With PBE, we obtain for orthorhombic SiGe [No. 25] ((001) biaxial strain, ε = +2.4%) a V/N of 22.6 Å^3/atom.
With PBE, we obtain for GeSiO4 [Cmmm] (at 4 GPa) a V/N of 8.7 Å^3/atom.